Calculations on TaPd2/β-Ga2O3(100) with DFT (r2SCAN) yield an interfacial energy γ of 0.28 J/m2.